According to r²SCAN, Cr8Ta3W [P3m1, No. 156] has a mean net atomic charge of Ta from Bader analysis of 0.79 e, a mean net atomic charge of W from Bader analysis of -0.34 e and a mean net atomic charge of Cr from Bader analysis of -0.25 e.